compound	space group	system	functional	remark	result
monoclinic AuInSn3	Cc	-0.5% (100) biaxial strain	PET-MAD-S 1.6 (machine-learned potential)	-	volume 25.1 Å³ per atom
monoclinic PbZrTa2Se8	Cm	-	r2SCAN meta-GGA	doubtful: the gap is so narrow that the bands may be inverted	mean electron effective mass 0.37 electron masses
tetragonal Zr2CN	P4/mmm	+0.75% strain applied along the [100] axis	PET-MAD-S 1.6 (machine-learned potential)	-	lowest optical phonon at the zone centre (negative if imaginary) 187.7 cm⁻¹
Au2WS4	P-42m	+3% uniaxial strain along [110]	PBE+D3(BJ)	-	lowest optical phonon at the zone centre (negative if imaginary) 35.57 cm⁻¹
tetragonal LiPb	P4/mmm	-	GGA-PBEsol	-	density 8.218 g/cm³; mean distance to the nearest neighbour 3.041 Å; mean distance from the Pb site to its 12 nearest neighbours 3.186 Å
cubic diamond (carbon)	-	biaxially strained by +3% in the (001) plane, cell otherwise fixed	AIREBO (force field)	-	lowest optical phonon at the zone centre (negative if imaginary) 1453 cm⁻¹
Li2MgSiGe2	R3m	-	GGA-PBE	-	density 3.077 g/cm³; mean distance to the nearest neighbour 2.558 Å; lattice constant a 4.313 Å; lattice constant c 21.26 Å; mean distance from the Si site to its 10 nearest neighbours 2.903 Å
WMoO6	P4/n	+2% uniaxial strain along [100], other dimensions held	GGA-PBEsol	-	mean electron effective mass 0.24 electron masses